{"formula": "the reaction AlH(acac)* → AlH* + acac* on Al/Ni-terminated NiAl(110)", "case": "acac: acetylacetonate", "xc": "optB88-vdW//rev-vdW-DF2", "remark": "this method puts whole depositions too far uphill", "reaction energy (each species adsorbed separately) [eV]": 1.05}
{"formula": "Al", "sg": "Fm3̄m", "case": "F-H complex (off-center substitutional F at the Al site, interstitial H), 2.66 Å pair in a 108-site cell, first shells of 3 Al for F and 4 Al for H, 1 host atom common to both", "xc": "r²SCAN", "remark": "not checked against measurements; may include binding to the vacancy beside F; the interaction reaches far, so further shells and periodic images may matter", "binding energy (positive if they attract) [eV]": 0.030}
{"formula": "the reaction Al(CH3)Cl2* → Al(CH3)Cl* + Cl* on Al/Ir-terminated IrAl(110)", "xc": "rev-vdW-DF2", "remark": "this method puts whole depositions too far uphill", "reaction energy (each species adsorbed separately) [eV]": 0.04}
{"formula": "gaseous SiHFClBr⁺", "case": "doublet, cation of: bromochlorofluorosilane", "xc": "ωB97X-D3(BJ)", "Hirshfeld spin population on the H atom": 0.00, "Hirshfeld spin population on the F atom": 0.00, "Hirshfeld spin population on the Cl atom": 0.29, "Hirshfeld spin population on the Br atom": 0.70}
{"formula": "a-SiO₂ (4.1 OH/nm²)", "case": "reaction O-H* + Hf(MeCp)2Me2 → O-Hf(MeCp)2Me* + CH4 (Hf(MeCp)2Me2 = dimethylbis(methylcyclopentadienyl)hafnium), in-plane cell area 1.45 nm², pressure of the gas 10 Pa", "xc": "transition-state theory on rev-vdW-DF2//r2SCAN+rVV10", "remark": "not checked against measurements; one patch of a glass that a learned potential made; the slab has a lower form", "Arrhenius activation energy of desorption of the gaseous product (250 °C) [eV]": 0.04, "log10 of the rate constant of desorption of the gaseous product in s⁻¹ (250 °C)": 12.6}
{"formula": "elementary step Al(CH₃CH(CH₂)CH₃)Cl* → CH₃CH(CH₂)CH₃* + AlCl* over RhAl(110) (Al/Rh-terminated)", "xc": "harmonic transition-state theory on RPBE//rev-vdW-DF2", "log10 of the forward rate constant in s⁻¹ (200 °C)": 4.9, "log10 of the forward rate constant in s⁻¹ (300 °C)": 6.2, "log10 of the forward rate constant in s⁻¹ (400 °C)": 7.0, "log10 of the backward rate constant in s⁻¹ (300 °C, per site at unit coverages)": 7.1}
{"formula": "the intermediate in the aqueous cleavage of the Ge-Si bond of Ge(GeH3)2(OH)-SiH3 (a cluster model of SiGe) by F⁻", "case": "3 further explicit waters, etchant at 1 mol/L, direct path with no adduct; at this point: with the bond broken and a new group on the center", "xc": "B3LYP-D4/C-PCM", "Ge-Si distance (bond to the leaving group) [Å]": 4.212, "Ge-F distance (new bond) [Å]": 1.823, "angle between the new bond and the bond to the leaving group [degrees]": 96}
{"formula": "CO adsorbed on Al/Co-terminated CoAl(110)", "xc": "r2SCAN+rVV10//rev-vdW-DF2", "remark": "the same calculation in rev-vdW-DF2 missed its lab check; the slab's lower magnetic state isn't used", "adsorption energy (negative if bound) [eV]": -2.53, "formation energy (against CH4(g), H2O(g) and H2(g)) [eV]": 0.54}
{"formula": "bare W(110)", "case": "reaction C4H7O* → C3H7* + CO* at a full inhibitor layer of butanoic acid (bound by nPrCOOH → C4H7O* + O* + ½ H2; 4.0 per nm²), 1.48 nm² cell", "xc": "optB88-vdW//r2SCAN+rVV10", "remark": "r2SCAN+rVV10 missed its lab check on layers' densities and losses", "activation barrier [eV]": 1.76}
{"formula": "H adatom layer on HfN(100) terminated by both Hf and N atoms", "case": "1.03 nm² of surface per periodic cell", "xc": "r2SCAN+rVV10//rev-vdW-DF2", "remark": "not checked against measurements; lies above a mixture of thinner and denser layers in rev-vdW-DF2; the program warned about an electronic state", "mean formation energy per adsorbate (7.8 per nm², against H2(g)) [eV]": -0.37}
{"formula": "amorphous Ga-Zn oxide (Ga:Zn = 1:2)", "case": "Ga atom (bonded to 4 O; 3.89 Å from the defect) at an O vacancy holding two H (charge +2; as one H on metal and a hydroxyl; the missing O was bonded to 1 Ga and 3 Zn; nearest metals Ga at 1.9 Å, Zn at 1.9 Å, Zn at 2.1 Å, Zn at 2.8 Å and Zn at 3.3 Å)", "xc": "r²SCAN", "remark": "not checked against measurements; a learned potential made the glass; without the cell's charged background, about 0.2 eV higher per unit of positive charge; with the core hole its sign may differ", "initial-state Ga 1s binding-energy shift (relative to its element's mean in the defect-free film) [eV]": 0.10, "initial-state Ga 1s binding-energy shift (relative to the same atom without the defect) [eV]": -0.16}
{"formula": "the aqueous cleavage of the Si-O bond of Si(OH)3-OSO2OH (a cluster model of SiO2 in sulfuric acid) by H3PO4", "case": "3 further explicit waters, etchant at 1 mol/L, associative path", "xc": "PBE0-D3(BJ)/SMD//B3LYP-D4", "remark": "this method missed its lab check; the change with temperature is unreliable", "log10 of the Eyring rate per bond in s⁻¹ (80 °C, 1 mol/L of etchant)": 6.4, "log10 of the Eyring rate per bond in s⁻¹ (160 °C, 1 mol/L of etchant)": 7.6}
{"formula": "SiO₂ film on the Si(001) substrate in model 2", "case": "Si atom (bonded to 2 O at 1.60 to 1.62 Å, 1 H at 1.65 Å and 1 Si at 2.26 Å; bonded to the added H; 0.5 Å into the amorphous SiO2 from the interface) at interstitial H (charge +1; 0.2 Å into the Si from the interface) in a stack", "xc": "HSE06", "remark": "one small model of the interface; includes a wider rearrangement of the stack; atoms move off their sites", "intrinsic-atomic-orbital (IAO) charge of Si (ground state) [e]": 1.27}
{"formula": "first transition state in the aqueous cleavage of the Si-O bond of Si-OH at a corner of the cube Si8O12, whose other corners bear H (a cluster model of SiO2) by HF with H3O⁺", "case": "3 further explicit waters, etchant at 1 mol/L, its parts already together, associative path; at this point: Si-F forms and 2 H transfers", "xc": "B3LYP-D4/C-PCM", "Si-O distance (bond to the leaving group) [Å]": 1.663, "magnitude of the imaginary frequency [cm-1]": 204, "Si-F distance (forming bond) [Å]": 2.090, "angle between the forming bond and the bond to the leaving group [degrees]": 81}
{"formula": "reaction Rh(acac)3* → Rh(CH3C(O)CHC(CH2)O)(acac)2* + H* on Rh(111) precovered with 15.9 Si per nm²", "case": "1.57 nm² cell, acac: acetylacetonate", "xc": "r2SCAN+rVV10//rev-vdW-DF2", "remark": "this method puts whole depositions too far uphill; the slab's lower magnetic state isn't used", "reaction energy (each species adsorbed separately) [eV]": -2.60}
{"formula": "t-ZrO₂ (100) slab in vacuum (P42/nmc, 8 cation layers)", "case": "Miller indices based on a 3.6 × 3.6 × 5.2 Å unit cell, each surface carrying 3 extra O in peroxide form per 37 Å² cell", "xc": "PBEsol on r2SCAN+rVV10 geometries", "remark": "not checked against measurements; it may have no barrier to the lower form; rough, as the bare film leaves this phase; only metastable", "energy change from the bare film (per O added as a peroxide, taking up O2, negative if favorable) [eV]": 0.576}
{"formula": "wurtzite Zn₀.₆₆₇Mg₀.₃₃₃O, 180° domain wall, (112̄0) wall plane", "case": "armchair inversion domain wall, one random 240-site supercell", "xc": "r2SCAN on r2SCAN+rVV10 geometries", "remark": "not checked against measurements", "wall energy [mJ/m²]": 178, "mean barrier for the wall to move one step, held flat [mJ/m²]": 119}
{"formula": "ionizing collision of an electron with a free AlH(NH₃) molecule producing Al(NH₃) + H⁺ + 2e", "xc": "r2SCAN-D4//ωB97X-D3(BJ)", "remark": "not checked against measurements; a structure keeps a stray imaginary mode", "thermochemical threshold energy at 0 K [eV]": 16.55}
{"formula": "tetragonal (P42/nmc) HfO₂ doped with 12.5 cation% Ce clustered on neighboring cation sites", "case": "Hf₂₈Ce₄O₆₄ cell at its equilibrium lattice parameters", "xc": "r2SCAN+rVV10", "remark": "not checked against measurements; the tetragonal cell is distorted, and is tetragonal only on average; the cell is held, and may deform if free", "mean optical permittivity": 5.03}
{"formula": "Nb-doped Σ7 (321)[1̄11] symmetric tilt grain boundary in bcc Mo", "case": "Mo substitutional site, 2.3 Å off the boundary plane, 1 solute/0.93 nm²", "xc": "r²SCAN", "remark": "this method missed its lab check", "segregation energy from a substitutional site in bulk Mo (negative if bound) [eV]": -0.10}
{"formula": "a-InGaZnO (In:Ga:Zn = 3:1:2)", "case": "In atom (with a share of the trapped electrons; neighbours O at 2.19, 2.20 and 2.21 Å; nearest metal Zn at 2.75 Å; 1.45 Å from the defect) at an O vacancy (charge 0; the missing O was bonded to 1 In, 1 Ga and 2 Zn; nearest metals In at 1.4 Å, Zn at 1.8 Å, Zn at 2.6 Å, Ga at 3.0 Å and Ga at 3.6 Å)", "xc": "LAK on r2SCAN geometries", "remark": "such values missed their lab check, which had only other elements; a learned potential made the glass", "quadrupole coupling C_Q of ¹¹⁵In [MHz]": -286, "field-gradient asymmetry η": 0.51}
{"formula": "Si2N2O", "sg": "Cmc21", "case": "C on N's site next to a vacancy of N, charge +3, spin 1/2, about C1 symmetry, nucleus: N with 3 Si at 1.64 to 1.76 Å, 2.88 Å from the atom with the most spin", "xc": "r2SCAN on HSE06 geometries", "remark": "in a test radical the isotropic part was over 25% off the all-electron value", "isotropic ¹⁴N hyperfine coupling a [MHz]": 7.28, "axial ¹⁴N hyperfine coupling b (A∥ = a + 2b) [MHz]": 2.17}
{"formula": "bare Ir(111)", "case": "C atom (in C6H14NSi; bonded to 3 H and C; one of 4 alike) of reacted SiH3(NiPr2) (split into C6H14NSi (on Ir) and 3 × H (on Ir)), coverage 0.98 per nm²", "xc": "r2SCAN on r2SCAN+rVV10 geometries", "remark": "other products may be lower", "Bader charge of C (ground state) [e]": -0.04, "range of the initial-state C 1s shifts over the like atoms (highest less lowest) [eV]": 0.16}
{"formula": "nitrogen-doped 3C-SiC (F-43m) with [N_Si] = 7.6×10²⁰ cm⁻³ (1.56% of that sublattice)", "case": "ordered neutral dopants, r2SCAN lattice parameters of the pristine host, site symmetry 3m", "xc": "r²SCAN", "remark": "not checked against measurements", "mean linear lattice strain if the cell were freed [%]": -0.133, "linear lattice strain per dopant density [Å³]": -1.76, "calculated change in the band gap from the dopants' lattice strain alone [eV]": -0.003}
{"formula": "the gas-phase dissociative electron attachment e⁻ + CBr2I2 → CBr2I⁻ + I", "xc": "r2SCAN-D4//ωB97X-D3(BJ)", "remark": "not checked against measurements", "thermochemical threshold energy at 0 K [eV]": -0.92}
{"formula": "a-InGaZnO (In:Ga:Zn = 2:2:1)", "case": "Ga atom (bonded to 4 O at 1.81 to 1.90 Å) (the higher in coupling of 2 such), quenched structure 3, no defects", "xc": "r²SCAN", "remark": "such values missed their lab check; a learned potential made the glass", "quadrupole coupling C_Q of ⁷¹Ga [MHz]": 18.4, "field-gradient asymmetry η": 0.44}
{"formula": "electron-impact polar dissociation of Ir(OH) gas to OH⁻ + Ir⁺", "xc": "PBE0-D3(BJ)//ωB97X-D3(BJ)", "remark": "not checked against measurements; a ground state's spin is unsure", "thermochemical threshold energy at 0 K [eV]": 10.50}
{"formula": "a shorted capacitor of polar (Pca21) ZrO2 (001) between Mo-ended MoN(0001) electrodes", "case": "8 cation planes thick, NiAs-type MoN strained to fit the film, abrupt single-domain model, polarization counted from cubic fluorite", "xc": "r2SCAN+rVV10", "remark": "not checked against measurements", "mean out-of-plane polar cation-anion offset in the bulk [Å]": 0.29}
{"formula": "the gas-phase ion-pair formation e⁻ + Et2S → CH3CH2SCH2⁺ + CH3⁻ + e⁻", "case": "parent molecule: diethyl sulfide", "xc": "B2GP-PLYP-D3(BJ)//ωB97X-D3(BJ)", "remark": "not checked against measurements", "thermochemical threshold energy at 0 K [eV]": 10.21}
{"formula": "reactant complex of the gas-phase reaction HfCpCl3 + Si(NH2)3 → HfCpCl2 + SiCl(NH2)3", "case": "doublet; second reactant: a molecular model of a K centre, which is a threefold Si with an unpaired electron; surface modeled: silicon nitride", "xc": "PBE0-D3(BJ)//ωB97X-D3(BJ)", "remark": "not checked against measurements; strong spin-orbit coupling is left out", "enthalpy at 298 K relative to the separated reactants [kJ/mol]": -107.1}
{"formula": "β-Ga₂O₃", "case": "nitrogen substitutional on oxygen paired with an oxygen monovacancy, charge 0, spin 1/2, on the O site with 3 Ga at a mean 1.91 Å and the O site with 4 Ga at a mean 2.01 Å, about Cs symmetry, nucleus: O with 3 Ga at 1.84 to 1.94 Å, 3.48 Å from the atom with the most spin, mean of 2 alike", "xc": "r2SCAN on HSE06 geometries", "remark": "this charge is never the stable one; in a test radical the isotropic part was over 25% off the all-electron value", "isotropic ¹⁷O hyperfine coupling a [MHz]": -8.12, "axial ¹⁷O hyperfine coupling b (A∥ = a + 2b) [MHz]": -1.51}
{"formula": "(2×1)-reconstructed Si(100) carrying one I on every dimer atom", "case": "etch step (*Si)2(*SiI)SiI + HI(g) → (*Si)2SiI2 + *SiHI (HI breaking the Si-Si dimer bond), simulation cell with a 1.18 nm² cross-section parallel to the surface", "xc": "transition-state theory on HSE06-D3(BJ)//r2SCAN+rVV10 with a ωB97M-V cluster correction", "remark": "r2SCAN+rVV10 missed its lab check on barriers; a lower path may exist; includes the strain of a crowded layer", "log10 of the rate of crossing the barrier in s⁻¹ (from the gas at 1 Torr, per free site, 25 °C)": -39.5, "log10 of the rate of crossing the barrier in s⁻¹ (from the gas at 1 Torr, per free site, 250 °C)": -21.8, "log10 of the rate of crossing the barrier in s⁻¹ (from the gas at 1 Torr, per free site, 600 °C)": -12.3, "log10 of the rate constant of crossing the barrier in s⁻¹ (from the adsorbed state, 25 °C)": -33.4, "log10 of the rate constant of crossing the barrier in s⁻¹ (from the adsorbed state, 250 °C)": -14.3}